First-principles data

HISS gives W replacing Ga, plus added H, near the interface of an amorphous SiO2 layer on amorphous InGaZnO4 (6.1 Å into the amorphous InGaZnO4 from interface 1) (remark: one site in one model; includes a wider rearrangement of the stack; an unsure charge correction; the passivant doesn't stay bonded at the defect; not checked against measurements) a H binding energy at fixed charge state q = +3 (free-atom reference, positive = bound) of 2.86 eV, a binding energy of H relative to a free H atom (positive if bound), Fermi level at the VBM of amorphous InGaZnO4 of 5.66 eV and a binding energy of H relative to a free H atom (positive if bound), Fermi level at midgap of amorphous InGaZnO4 of 3.88 eV.